an O vacancy in a stack of amorphous HfO2 between TaN(001) electrodes with 4.8 more O per nm², 3.8 Å from the electrode's outer plane at interface 2, in the amorphous HfO2, at a site bonded to 3 Hf, 8.0×10¹³ per cm² by HSE06 (remark: one site in one model; includes a wider rearrangement of the stack; not checked against measurements) => formation energy at the electrode's Fermi level (against O2 molecules) 4.72 eV, scavenging energy to move this site's O into the electrode (negative if favourable) (in a vacancy of N that the electrode already has) 3.17 eV, energy to move this site's O to the nearer interface (negative if favourable) 2.18 eV
gas-phase reaction TaO(OiPr)3 → Ta(O)H(OiPr)2 + Me2CO by transition-state theory on CCSD(T)//PBE0-D3(BJ) (remark: not checked against measurements; the saddle lies below the separated products) => log10 of the high-pressure rate constant in s⁻¹ (200 °C) -7.3, log10 of the high-pressure rate constant in s⁻¹ (300 °C) -3.5, log10 of the high-pressure rate constant in s⁻¹ (400 °C) -0.8